Q: What does DLPNO-CCSD(T)/CBS//B3LYP-D4 plus ωB97M-V/SMD solvation give for the aqueous reaction with reactants SiF2(CH3)(OSiH3) and H2O and products SiF2(OH)(CH3) and SiH3(OH) (undissociated molecules at 1 mol/L in pure water, no explicit solvent) (remark: checked against only a few measurements)?
A: The ΔG at 25 °C is 6.8 kJ/mol.

Q: What does r2SCAN-D4/SMD//B3LYP-D4 give for the aqueous reaction with reactants H2O2 and Ge(OH)2(GeH3)(OGeH3) and products Ge(OH)2(OOH)(GeH3) and GeH3(OH) (undissociated molecules at 1 mol/L in pure water, no explicit solvent) (remark: checked against only a few measurements)?
A: The ΔG at 25 °C is 6.0 kJ/mol.